Simulation summary

[PBE0] hcp Dy (P63/mmc) (remark: 4f moments left out): Dy spin moment = 0.40 Bohr magnetons [experimental value: ordered moment 9.5 μB (hexagonal, for Dy, neutron diffraction)]